We ran r2SCAN+rVV10 on PdRb$_4$SbCl$_{12}$ (P4/mmm) and found that its plasma energy is 0.74 eV, its root-mean-square Fermi velocity is 1.54 ×10⁵ m/s, its resistivity–mean free path product (ρλ) is 148 ×10⁻¹⁶ Ω m², its minimum plasma energy ħω_p is 0.55 eV, its highest plasma frequency ω$_p$ in any direction is 0.82 eV and its product of resistivity and electron mean free path along the most favourable axis is 125 ×10⁻¹⁶ Ω m².